Simulation summary

HSE06 run on alpha-GaN, Cu_Ga center, charge +1, spin 3/2, about C3v symmetry, nucleus: Ga with 4 N at 1.94 to 1.95 Å, 5.51 Å from the atom with the most spin, mean of 3 alike (remark: the isotropic part lacks core polarization) finished: ⁶⁹Ga A-tensor eigenvalue of least magnitude = -2.76 MHz, intermediate-magnitude principal value of the ⁶⁹Ga hyperfine tensor = -3.18 MHz, principal value of A(⁶⁹Ga) with the greatest magnitude = -3.20 MHz